Experiment gives CuCrO2 (R-3m) a Curie-Weiss temperature of -199 K. With HSE06 fit to orders, we obtain for 2H-cuprous chromite (transition: Néel) a Curie–Weiss temperature Θ<sub>CW</sub> from a spin-model fit to HSE06 energies of magnetic orders of -100 K.
With HSE06 fit to orders, we obtain for MnSc2O4 [Fd-3m] (transition: Néel) a Curie–Weiss temperature Θ<sub>CW</sub> from a spin-model fit to HSE06 energies of magnetic orders of -37 K.
In experiments on Co2SiO4 (orthorhombic, Pnma), the Curie-Weiss temperature is -65 K. With HSE06 fit to orders, we obtain for spinel cobalt(II) orthosilicate (transition: Curie) a Curie–Weiss temperature Θ<sub>CW</sub> from a spin-model fit to HSE06 energies of magnetic orders of 79 K.
Calculations on V<sub>3</sub>ZnO<sub>7</sub> [Pnma, orthorhombic] (transition: Curie) with HSE06 fit to orders yield a Curie–Weiss temperature Θ<sub>CW</sub> from a spin-model fit to HSE06 energies of magnetic orders of 11 K.